| Compound | Symmetry | Functional | Atomic volume [A^3/atom] |
|---|---|---|---|
| NbRbS2 | P-6m2, hexagonal | DFT-r2SCAN | 21 |
| ordered In0.25Al0.75Sb | Cm, monoclinic | HISS | 30 |